[GGA-PBE] BeZnB6 (space group R-3m): V/N = 9.1 Å^3/atom